DFT results

r²SCAN+rVV10 gives Ba<sub>2</sub>CaBeO<sub>4</sub> [P2<sub>1</sub>/c] a shear modulus of 30 GPa and a tensile modulus of 80 GPa.
DFT-r2SCAN predicts that RuGe [Pm-3m] has a shear modulus of 80 GPa and a tensile modulus of 216 GPa.
r²SCAN+rVV10 predicts that Ba4Sb2Te [Pbam] has a shear modulus of 11 GPa and a tensile modulus of 30 GPa.
r²SCAN+rVV10 predicts that AgMg2AlSe4 [I-42m] has a shear modulus of 17 GPa and a tensile modulus of 47 GPa.